rev-vdW-DF2//r2SCAN+rVV10 run on fluorine-functionalized amorphous HfO2 at a coverage of 6.7 F/nm², reaction F* + HfCp(NMe2)3 → NMe2* + Hf(C5H5)F(NMe2)2 (HfCp(NMe2)3 = (cyclopentadienyl)tris(dimethylamido)hafnium), 1.19 nm² cell (remark: r2SCAN+rVV10 missed its lab check on barriers; one patch of a glass that a learned potential made; the saddle may be that of another motion; the slab has a lower form) finished: E_a from the adsorbed state = 0.81 eV, E_TS relative to the separated reactants = -0.95 eV
optB88-vdW//r2SCAN+rVV10 run on amorphous Si3N4 with 4.3×10¹⁴ cm⁻² NH2 and 4.3×10¹⁴ cm⁻² NH, reaction C2H2N3* + H2O → triazole + OH* at a full inhibitor layer of 1,2,4-triazole (bound by triazole + NH2* → C2H2N3* + NH3; 3.4 per nm²), 1.16 nm² cell (remark: r2SCAN+rVV10 missed its lab check on layers' densities and losses; a higher saddle may lie on the way; a lower path may exist; its edge-sharing tetrahedra may be unusually reactive; one patch of a glass that a learned potential made; the slab has a lower form) finished: E_a from the adsorbed state = 2.30 eV, E_TS relative to the separated reactants = 1.55 eV
r2SCAN+rVV10 run on bare Ru(0001), reaction HfCl4 → HfCl3* + Cl* at a full inhibitor layer of 1-hexene (bound by BuCHCH2 → C6H11* + ½ H2; 4.4 per nm²), 1.57 nm² cell (remark: the inhibitors move aside, over an unknown barrier) finished: Bader net atomic charge of the reacting Hf at the saddle point = 2.15 e, Bader net atomic charge of the reacting Cl at the saddle point = -0.48 e
transition-state theory on HSE06-D3(BJ)//r2SCAN+rVV10 run on OH-terminated amorphous SiO2 (4.1 OH nm⁻²), reaction O-[C3H9Si]* + Mn(iPr-amd)2 → O-Mn(iPr-amd)* + [C3H9Si]iPr-amd (Mn(iPr-amd)2 = bis(N,N'-diisopropylacetamidinato)manganese) at a full inhibitor layer of (dimethylamino)trimethylsilane (bound by SiMe3(NMe2) + H* → SiC3H9* + C2H7N; 2.8 per nm²), less one molecule per cell,, 1.45 nm² cell, gas at 10 Pa (remark: not checked against measurements; a higher saddle may lie on the way; an unconfirmed saddle; crowded by its periodic images; one patch of a glass that a learned potential made; the slab has a lower form; with estimated vibrations) finished: log k (base 10, k in s⁻¹) for the surface reaction from the adsorbed state at 250 °C = -20.1
optB88-vdW//r2SCAN+rVV10 run on amorphous MoO3 with 4.1 × 10¹⁴ OH/cm² (model of Mo native oxide), reaction [C4H10O3P]* + Ru(tmm)(CO)3 → [C4H10O3P]Ru(tmm)(CO)2* + CO (Ru(tmm)(CO)3 = tricarbonyl(trimethylenemethane)ruthenium) at a full inhibitor layer of butylphosphonic acid (bound by BuPO3H2 + OH* → PC4H10O3* + H2O; 3.4 per nm²), 1.46 nm² cell (remark: not checked against measurements; an unconfirmed saddle; one patch of a glass that a learned potential made) finished: E_TS relative to the separated reactants = 1.06 eV, E_a from the adsorbed state = 1.77 eV
transition-state theory on ωB97M-V//r2SCAN+rVV10 run on (0001) facet of hexagonal La2O3 bearing 10.0 hydroxyl (OH) groups per square nanometer, reaction O-H* + HfCl4 → O-HfCl3* + HCl at a full inhibitor layer of aniline (bound by aniline + OH* → C6H6N* + H2O; 3.3 per nm²), 1.20 nm² cell, gas at 10 Pa (remark: not checked against measurements; from a constrained structure, not a true saddle; the slab has a lower form; the surface has many forms, and lower ones may exist; with estimated vibrations) finished: log k (base 10, k in s⁻¹) for the surface reaction from the adsorbed state at 250 °C = 0.3
transition-state theory on rev-vdW-DF2//r2SCAN+rVV10 run on (110)-oriented W with a (2×1) superstructure of O in threefold hollows (one O per two surface W atoms), reaction [C4H9S]* + MoCl5 → Cl* + [C4H9S]MoCl4 at a full inhibitor layer of butanethiol (bound by BuSH → C4H9S* + ½ H2; 5.3 per nm²), 1.70 nm² cell, gas at 10 Pa (remark: not checked against measurements; a higher saddle may lie on the way; an inhibitor lifts off the surface, over an unknown barrier; each molecule is taken to wait as the bound ion; from a constrained structure, not a true saddle; the adsorbed precursor is ionized, so this holds only at about one per cell; with estimated vibrations) finished: E_a(from adsorbed state, 400 °C) in the Arrhenius rate law = 1.75 eV, log k (base 10, k in s⁻¹) for the surface reaction from the adsorbed state at 400 °C = -0.7
transition-state theory on optB88-vdW//r2SCAN+rVV10 run on clean TiN(100), reaction [C8H17S]* + MoO2Cl2 → Cl* + [C8H17S]MoO2Cl* at a full inhibitor layer of 1-octanethiol (bound by OctSH → C8H17S* + ½ H2; 5.6 per nm²), less one molecule per cell,, 1.78 nm² cell, gas at 10 Pa (remark: not checked against measurements; from a constrained structure, not a true saddle; the reference layer relaxed to a lower form; the top may be a constrained point on the way into the layer; the top of the way in, as none of the reaction's own was located; with estimated vibrations) finished: E_a(from adsorbed state, 400 °C) in the Arrhenius rate law = 0.56 eV, log k (base 10, k in s⁻¹) for the surface reaction from the adsorbed state at 400 °C = 8.0, log10 of the reaction probability per impingement at T = 400 °C = -5.3
transition-state theory on rev-vdW-DF2//r2SCAN+rVV10 run on amorphous Al2O3 with 7.2 OH per nm², reaction [C6H6N]* + ZnEt2 → Et* + [C6H6N]ZnEt (ZnEt2 = diethylzinc) at a full inhibitor layer of aniline (bound by aniline + OH* → C6H6N* + H2O; 4.5 per nm²), 1.11 nm² cell, gas at 10 Pa (remark: not checked against measurements; a higher saddle may lie on the way; one patch of a glass that a learned potential made; the slab has a lower form; with estimated vibrations) finished: log k (base 10, k in s⁻¹) for the surface reaction from the adsorbed state at 250 °C = -13.9
transition-state theory on HSE06-D3(BJ)//r2SCAN+rVV10 run on hydroxylated wz-ZnO(0001) slab with a bridging OH surface density of 5.6 nm⁻², reaction O-H* + HfCl4 → O-HfCl3* + HCl at a full inhibitor layer of (dimethylamino)trimethylsilane (bound by SiMe3(NMe2) + H* → SiC3H9* + C2H7N; 2.8 per nm²), less one molecule per cell,, 1.44 nm² cell, gas at 10 Pa (remark: not checked against measurements; from a constrained structure, not a true saddle; the polar slab has an unscreened field; the products lie above the transition state; with estimated vibrations) finished: log10 of the net rate per site in s⁻¹ at 150 °C, ignoring competing reactions = -0.8, log10 of the net rate per site in s⁻¹ at 250 °C, ignoring competing reactions = 2.3, log10 of the net rate per site in s⁻¹ at 350 °C, ignoring competing reactions = 3.9
rev-vdW-DF2//r2SCAN+rVV10 run on clean Cu(110) surface, HfCl4 adsorbed on a full inhibitor layer of butanethiol (bound by BuSH → C4H9S* + ½ H2; 5.6 per nm²), 1.08 nm² cell (remark: not checked against measurements) finished: E_ads of the molecule (negative = bound) = -0.29 eV
HSE06-D3(BJ)//r2SCAN+rVV10 run on Si(100)-(2×1) surface with one OH and one H per dimer and all OH groups aligned on one side of the row, reaction Ru(dmbd)(CO)3 → Ru(dmbd)(CO)2* + CO (Ru(dmbd)(CO)3 = tricarbonyl(2,3-dimethylbutadiene)ruthenium), 1.18 nm² cell (remark: not checked against measurements) finished: energy change of reaction from isolated reactants to adsorbed products = 0.69 eV, reaction energy from the separated reactants to the separated products = 0.80 eV, byproduct desorption energy, E_des = 0.12 eV
r2SCAN+rVV10 run on (110)-oriented Mo with a (2×1) superstructure of O in threefold hollows (one O per two surface Mo atoms), reaction C4H9S* → C4H8 + S* + H* at a full inhibitor layer of butanethiol (bound by BuSH → C4H9S* + ½ H2; 5.0 per nm²), 1.82 nm² cell (remark: this method missed its lab check on layers' densities and losses) finished: energy barrier = 1.45 eV, ΔE_rxn to the adsorbed products = 0.28 eV, ΔE_rxn to the separated products = 1.04 eV, byproduct desorption energy, E_des = 0.76 eV
transition-state theory on r2SCAN+rVV10 run on (0001) face of AlN with NH2 on three quarters of the surface aluminum atoms and NH3 on the remainder, after MoO2Br2 converts one N-H* site to N-MoO2Br* with loss of HBr, reaction MoO2Br* + H2 → MoHO2* + HBr, 1.00 nm² cell, gas at 10 Pa (remark: not checked against measurements; the adsorbed by-product has given its proton to another atom; the polar slab has an unscreened field; the precursor's own reaction is doubtful; with estimated vibrations) finished: activation energy from the local Arrhenius slope for gaseous product desorption at 250 °C = 0.28 eV, log10(A_des / s⁻¹) for the gaseous product at 250 °C = 15.7, base-10 logarithm of the product desorption rate constant in s⁻¹ at 250 °C = 13.0
r2SCAN+rVV10 run on clean Pt(111) surface, reaction Ru(acac)2(CO)2 → Ru(acac)2(CO)* + CO* (Ru(acac)2(CO)2 = bis(acetylacetonato)dicarbonylruthenium), 1.67 nm² cell finished: Bader net atomic charge of the reacting Ru at the saddle point = 1.27 e, Bader net atomic charge of the reacting C at the saddle point = 1.05 e